According to r2SCAN+rVV10, Li₂Pu₂Br₇ (No. 2) has a m(Pu) of 5.17 Bohr magnetons. According to r²SCAN, Zr₃Ir₂Zn (No. 123) has a minimum zirconium–iridium bond distance d_min of 2.84 angstrom and a minimum zirconium–zinc bond distance d_min of 2.89 angstrom.